At the DFT-HSE06 level, tetragonal CaCu2GeSe4 (I-42m, #121) shows a mean atomic volume of 24.3 Å³/atom.
At the DFT-PBEsol level, rhombohedral IrPtTe6 (R-3, #148) shows a mean atomic volume of 24.7 Å³/atom.
At the DFT-PBEsol level, monoclinic SrY2Ni4Ga2 (C2/m, #12) shows a mean atomic volume of 18.1 Å³/atom.
At the DFT-PBEsol level, orthorhombic Cd2Pt2SiGe (Pmc21, #26) shows a mean atomic volume of 17.0 Å³/atom.
According to SevenNet-l3i5 (machine-learned potential), orthorhombic Ba2Au2Sn (Immm, #71) has a mean atomic volume of 32.2 Å³/atom.
According to DFT-r2SCAN, MgHg3S3Se (R3m) has a mean atomic volume of 26.0 Å³/atom.
According to r²SCAN+rVV10, trigonal CoTeS (P3m1, #156) has a mean atomic volume of 18.8 Å³/atom.
According to MACE-MPA-0 (machine-learned potential), trigonal TaNb2VC2 (P3m1, #156) has a mean atomic volume of 13.3 Å³/atom.
At the GAM level, trigonal Mg7In2 (P-31m, #162) shows a mean atomic volume of 22.9 Å³/atom.
According to PET-OMat-S (machine-learned potential), monoclinic Zr4CoNi3Si4 (Pm, #6) has a mean atomic volume of 15.0 Å³/atom.
According to DFT-r2SCAN, ScPt5Zn4 (P4/mmm) has a mean atomic volume of 14.7 Å³/atom.
At the DFT-PBEsol level, monoclinic SrCaAu2In2 (C2/m, #12) shows a mean atomic volume of 24.8 Å³/atom.